Simulation summary

* CsKTe [P4/nmm]: DFT (PBEsol) modulus of rigidity (Hill average) 6.06 GPa, Young's modulus (Voigt–Reuss–Hill average) 15.80 GPa, elastic stiffness constant C11 22.08 GPa, elastic stiffness constant C12 5.99 GPa, elastic stiffness constant C13 10.75 GPa, elastic stiffness constant C33 22.80 GPa
* Ni2AuAgSn4 [C2/m], (010) surface, 4.1 Å film: DFT (PBEsol) surface energy γ 0.96 J m⁻²
* HfCrSi [Pnma]: hybrid DFT (HSE06) (remark: doubtful: it includes the strain energy of another functional's geometry) formation energy -0.32 eV atom⁻¹
* Sc₃ZrPd₂ [P4/mmm], (110) surface plane, 9.3 Å slab: DFT (PBEsol) (remark: doubtful) DOS within ~0.2 eV of EF 0.795 states/eV per atom
* 2H-VSe2 [P63/mmc]: rVV10 lattice parameter along the a axis 3.392 Å, c 12.59 Å, ρ_calc 5.531 g cm⁻³, mean nearest-neighbor separation 2.530 Å, average layer spacing d_avg 6.295 Å
* Sc2NiAl8 [P4/mmm], Lu substituting for Sc, 1 in 8: rev-vdW-DF2 DOS within ~0.4 eV of EF 0.328 states/eV per atom
* In₄PAsBi₂ [Amm2]: PET-OMAD-S (machine-learned potential) bulk modulus B 45 GPa
* CdZn₄Se₂Te₃ [Cm]: hybrid DFT (HSE06) minimum atomic pair distance r_min 2.476 Å
* Ba₅Zn₄Ga [P4/mmm], (101) surface plane, 11.7 Å slab: HISS (remark: doubtful) DOS within ~0.2 eV of EF 0.733 states/eV per atom
* ZrSnO₄ [I4₁md]: hybrid DFT (HSE06) ρ_calc 6.088 g cm⁻³, mean nearest-neighbor separation 2.069 Å, lattice parameter along the a axis 6.800 Å, c 6.463 Å, mean nearest-neighbour (NN) distance of tin for a coordination number of 6 2.072 Å, mean nearest-neighbour (NN) distance of zirconium for a coordination number of 6 2.097 Å
* Ba8Pt2Pd3 [C2/m], neutral Pt-on-Pd antisite (site 2 of 2), 26-atom cell, from the pure elements: DFT (PBEsol) ΔEf -0.56 eV
* Sr₂NbN₃ [C2/c]: SevenNet-0 (machine-learned potential) formation energy -1.10 eV atom⁻¹